Computed values

formula & symmetry & case & functional & remark & result \\
\hline
Ge-doped cubic BN (F-43m) with 1.56% of the N sites substituted (1.3×10²¹ cm⁻³) & - & non-SOC calculation, ordered array of charge-neutral dopants, undoped r2SCAN cell parameters, dopant point group 3m & TASK on r2SCAN geometries & not checked against measurements; another form is close in energy, and other methods may prefer it & calculated mean energy of the lowest minority-spin Ge p level in the gap (above the valence band edge) 1.94 eV; calculated bottom of the lowest minority-spin Ge p level in the gap (above the valence band edge) 1.75 eV; calculated top of the lowest minority-spin Ge p level in the gap (above the valence band edge) 2.19 eV; filling of the lowest minority-spin Ge p level in the gap 100 %; share on Ge of the lowest minority-spin Ge p level in the gap 35 % \\
low-cristobalite SiO2(101) carrying 4.9 single (Q³) SiOH groups per 100 Å² & - & reaction Ge-O-H* + ZrCl4 → Ge-O-ZrCl3* + HCl (next cycle's ligand exchange; following O-H* + GeCl4 → O-GeCl3* + HCl and then O-GeCl3* + H2O → O-GeCl2(OH)* + HCl and then O-GeCl2(OH)* + H2O → O-GeCl(OH)2* + HCl and then O-GeCl(OH)2* + H2O → O-Ge(OH)3* + HCl; the grafted Ge is bonded to one O of the surface), 1.63 nm² supercell & HSE06-D3(BJ)//r2SCAN+rVV10 & not checked against measurements & reactant adsorption energy (negative if bound) -1.59 eV; energy of reaction ΔEr (reactants and products both separated) -0.35 eV; E(separated products) − E(separated reactants) at the best site found -0.65 eV; net energy change for adsorption plus surface reaction, starting from separated reactants and excluding product desorption -0.81 eV; desorption energy of the gas-phase product 0.46 eV \\
single Co adatom on the Al_0.75In_0.25 top layer of Al(111) & - & - & r2SCAN+rVV10 & functionals disagree on its spin; the added element's arrangement is assumed & nearest-neighbour distance to Al at the saddle point for the most facile hop 2.31 angstrom; adatom z coordinate at the saddle point of the easiest hop, with the clean surface's topmost atom at z = 0 0.45 angstrom; magnitude of the adatom's Hirshfeld spin moment at the transition state of the lowest-barrier hop 1.86 Bohr magnetons \\
reaction Ti(N(CH3)2)3(Cp)* + H* → Ti(N(CH3)2)2(Cp)* + HN(CH3)2* on Si/Ti-terminated C54-TiSi2(131) (axes a < b < c) & - & - & harmonic transition-state theory on RPBE//rev-vdW-DF2 & only an estimate, as no saddle converged & log10(k_rev/s⁻¹) at 300 °C, per site at unit coverages -15.0 \\
hafnium diboride & P6/mmm & calcium diffusing by the vacancy mechanism, at a Hf lattice site with a paired Hf vacancy, rich limits bounded by the pure elements or by spontaneously forming vacancies, no competing compounds included & optB86b-vdW on r2SCAN geometries & the same calculation in r2SCAN missed its lab check; may not be converged with the cell's size; diffusion in real samples may be far faster & diffusion activation energy at the equilibrium vacancy concentration under Hf-rich conditions 11.26 eV; diffusion activation energy at the equilibrium vacancy concentration under B-rich conditions 8.14 eV \\
elementary step SiHCl3* → SiCl3* + H* on the Si-terminated (111) surface of CoSi2 at a preadsorbed Si coverage of 16.1 nm⁻² & - & surface cell area 1.12 nm² & rev-vdW-DF2 & this method missed its lab check on clean surfaces' barriers & ETS − EIS, with the adsorbed reactant as initial state 0.62 eV; energy of the activated complex relative to the reactant in the gas phase 0.26 eV; ΔEa,app (covered − clean), with gas-phase reference states 0.04 eV \\
initially bare hexagonal La2O3(0001), after adsorbing 1.7 HF per nm² & - & reaction HF(g) → HF(surface, split or whole), 1.20 nm² cell & HSE06//r2SCAN+rVV10 & not checked against measurements; a rebuilt layer, which a real surface needn't reach & mean ΔE_rxn from zero up to this coverage -1.72 eV; interval-averaged reaction energy (coverage from 0.8/nm² to the current coverage) -1.86 eV \\
ordered Hf0.5Zr0.5O2 & Pc & Ta_Hf-H_i pair, overall spin moment 0 μB when the defect charge is +2, 1 μB when it is +1 & hybrid DFT (HSE06) & one charge is never the lowest (negative U); the pair isn't bound at some charges; such values missed their lab check & E_rel (q = +2, from the q = +1 geometry) 0.94 eV; Huang-Rhys parameter for charge state +2, from the relaxed geometry of charge state +1 18; energy of the effective phonon mode at charge +2, 1D configuration coordinate for the +2/+1 transition 47 meV; E_rel (q = +1, from the q = +2 geometry) 0.86 eV; Huang-Rhys parameter for charge state +1, from the relaxed geometry of charge state +2 16; energy of the effective phonon mode at charge +1, 1D configuration coordinate for the +2/+1 transition 44 meV \\
bare Pt(111) facet & - & reaction Cu(acac)2 → Cu(acac)* + acac* (dissociative adsorption), 1.07 nm² surface cell & r2SCAN+rVV10 & crowded by its periodic images; its electronic state is in doubt; the saddle covers only a later part of the step & TS bond length of the shorter of the two Cu–O bonds that are cleaved 2.69 angstrom; R(Cu-O) in the transition-state geometry, longer of the two bonds broken 2.85 angstrom; lower bound on ν‡ (imaginary mode, absolute value) 44 cm⁻¹ \\
an extra Ir atom in organosilicate glass (SiCOH) with CH2 as a quarter of its bridges & - & charge +3, Fermi level at mid-gap, mean over cells' lowest sites & r2SCAN+rVV10 on r2SCAN geometries & not checked against measurements; the glass is a bond-switching model & formation energy in the Ir-rich limit (bulk Ir reference) 11.53 eV; dissolution energy with respect to a free Ir atom 3.96 eV \\
germanium & - & P_Ge-P_Ge pair, overall spin moment 1 μB when the defect charge is +1, 0 μB when it is 0 & DD-r2SCAN + one-dimensional multiphonon theory with HSE06 coupling & the pair isn't bound at some charges; from an extrapolated curve; other routes probably dominate; such values missed their lab check badly, and real capture can be far faster & electron capture cross-section σn at 300 K via direct multiphonon emission, defect charge q = +1 before capture 8.3e-15 cm² \\
amorphous In-Ga-Zn oxide (In:Ga:Zn = 1:2:1) & - & In atom (bonded to 6 O at 2.14 to 2.29 Å), defect-free, quenched sample 7 & r2SCAN with semicore states & such values missed their lab check, which had only other elements; a learned potential made the glass & C_Q (e²qQ/h) of ¹¹⁵In -150 MHz \\
Cu & Fm-3m & Mn-Cl pair (Mn on Cu's site and Cl on Cu's site), 108-site supercell & RPBE on rescaled r2SCAN geometries & the same calculation in r2SCAN missed its lab check on indium's pairs in Cu and Ag & Eb of the most stable configuration found (Eb > 0 for attraction) 0.069 eV \\
bare (111)-oriented rhodium surface & - & C atom (bonded to H, 2 C and Hf, and to Rh of the surface) of intact adsorbed HfCp(NMe2)3, surface concentration Γ = 1.01 nm⁻² & RPBE ΔSCF on r2SCAN+rVV10 geometries & its lab check passed, but had no case like this; partly dissociated, with a bond stretched by over 18% & C 1s core-level binding energy (CLBE, Fermi-level reference, aligned to one measured peak) 284.53 eV \\
bare (010) β-Ga2O3 & - & C atom (bonded to H and 2 O, and to O of the surface) of intact adsorbed HCOOH, surface concentration Γ = 0.73 nm⁻² & r2SCAN on r2SCAN+rVV10 geometries & the surface is metastable, as it has a lower form; at best metastable, as a reacted form is lower; a bond of the surface opens & ground-state QTAIM charge of C 1.65 e; Bader charge of C with the core hole (hole charge included) 0.46 e; number of electrons gained by the adsorbate on core-hole formation from Bader analysis, which overestimates the charge transfer 0.68 \\
hydroxylated α-Al2O3(0001), with 15.3 bridging OH per nm² & - & reaction O-H* + O-Mg(OH)* → (O)2Mg* + H2O (condensation; following O-H* + MgCp2 → O-Mg(C5H5)* + CpH and then O-Mg(C5H5)* + H2O → O-Mg(OH)* + CpH; the grafted Mg is bonded to one O and two OH of the surface), 1.37 nm² supercell & HSE06-D3(BJ)//r2SCAN+rVV10 & not checked against measurements & reaction energy to the separated products 1.30 eV; reaction energy with the products still adsorbed 0.28 eV; desorption energy of the gas-phase product 1.02 eV \\
atomic C on the stepped Ru(10-15) surface & - & 1.0 C atoms/nm², most stable site & RPBE on rescaled rev-vdW-DF2 geometries & the same calculation in rev-vdW-DF2 missed its lab check on pure metals & formation energy of adsorbed carbon from CH4(g) with 2 H2(g) as byproduct (negative means exothermic) 1.38 eV \\
hydroxylated wurtzite ZnO(0001) surface with 5.6 OH per nm² in bridge sites & - & surface Zn atom (bonded to 3 O, and to N of the adsorbate; 1.2 Å below the adsorbate-free surface's top heavy atom; one of 2 alike) beside the adsorbed product of the step O-H* + Hf(NMe2)4 → O-Hf(NMe2)3* + HNMe2, surface concentration Γ = 0.92 nm⁻² & r2SCAN ΔSCF on r2SCAN+rVV10 geometries & its lab check passed, but had no case like this; the slab has an unscreened polarization field; the slab's own field lowers the top's lines by roughly 0.2 eV against the substrate's; its calibration, in a metal, may not carry over; the product may have lower forms & binding energy Eb of the zinc 2p3/2 level with respect to the vacuum level of the surface without adsorbates (calibrated to one measured line) 1024.16 eV \\
gallium nitride & - & Mn_Ga-Zn_Ga pair, lowest formation energy configuration for each q & DFT (r2SCAN) & not checked against measurements & minimum principal component of the elastic dipole tensor, charge state +1, Fermi level at the valence band maximum (positive for expansion) -1.8 eV; middle eigenvalue of the elastic dipole tensor, charge state +1, EF at the valence band maximum (positive for lattice expansion) 1.3 eV; maximum eigenvalue of the elastic dipole tensor Pij for q = +1 and EF = E_VBM (positive = expansive) 1.3 eV \\
indium zinc oxide (amorphous, 5 In per 1 Zn) & - & O atom (of those within 4 Å) whose 1s level changes most at an O vacancy (charge +2) & r2SCAN with a full core hole & such values missed their lab check; a learned potential made the glass; some sites aren't minima in HSE06; some sites include a lasting rearrangement of the glass & chemical shift of the O K absorption edge onset relative to the same atom with no defect (top of the range over 34 sites) 0.45 eV; variability (1 SD) of the O K-edge absorption threshold shift across 34 sites 0.38 eV; O K-edge XAS onset shift vs. the same atom without the defect (mean of the 4 sites with 2 In and 1 Zn nearest neighbors) -0.29 eV; shift of the O K-edge absorption onset relative to the same atom without the defect, mean over the 7 sites bonded to 3 In -0.61 eV; O K-edge XAS onset shift vs. the same atom without the defect (mean of the 8 sites with 3 In and 1 Zn nearest neighbors) -0.11 eV; shift of the O K-edge absorption onset relative to the same atom without the defect, mean over the 13 sites bonded to 4 In -0.09 eV \\
amorphous In-Ga-Zn-O (In:Ga:Zn = 1:3:6) & - & O atom (neighbours Ga at 1.90 Å (which has 4 O), Zn at 1.97 Å (4 O), Zn at 2.03 Å (3 O), In at 2.17 Å (5 O); 2.61 Å from the defect) at an O vacancy (charge 0; the missing O was bonded to 1 Ga and 3 Zn; nearest metals Ga at 1.6 Å, Zn at 1.7 Å, Zn at 1.8 Å, Zn at 2.7 Å and Zn at 3.0 Å) & LAK ΔSCF on r2SCAN geometries & not checked against measurements; a learned potential made the glass & ΔBE(O 1s) relative to the O mean in the defect-free film 0.80 eV \\
amorphous In-Ga oxide (In:Ga = 1:5) & - & O atom (bonded to 2 In and 1 Ga; 3.66 Å from the defect) at interstitial H (charge +1; as a hydroxyl; nearest metals Ga at 2.3 Å, Ga at 2.5 Å, In at 2.5 Å, Ga at 2.6 Å and Ga at 3.0 Å) & LAK on r2SCAN geometries & such values missed their lab check; a learned potential made the glass & oxygen-17 quadrupolar coupling C_Q 4.74 MHz \\
β-Si3N4(0001) surface with 6.0 OH and 6.0 NH groups per nm² & - & Cl atom (bonded to Al; accepting an H bond from N, accepting 2 H bonds from O) of intact adsorbed AlMe2Cl, surface concentration Γ = 0.67 nm⁻² & r2SCAN+rVV10 & the surface is metastable, as it has a lower form; a bond of the surface opens & interatomic distance between bonded Cl and Al atoms 2.27 angstrom; H-to-acceptor distance in the hydrogen bond received from nitrogen 2.52 angstrom; shortest accepted hydrogen-bond distance r(H···A) with O as donor 2.28 angstrom; height relative to the topmost heavy atom of the surface before adsorption 1.9 angstrom \\
Ta2O5 in the amorphous state & - & reaction Ta-O + HCl → Ta-Cl + H-O of one molecule with one Ta-O bond, scission of a representative 1.9 Å bond, with 6 O around the attacked tantalum and 2 Ta subtending 141° at the leaving oxygen & r2SCAN on r2SCAN+rVV10 geometries & the same calculation in r2SCAN+rVV10 missed its lab check on reaction energies; a learned potential made the glass; other bonds change too; the search is unsure in glasses with a metal; the molecule splits at another bond first; the attacked bond doesn't fully break & energy of the product minus that of the free molecule plus the empty glass 1.38 eV \\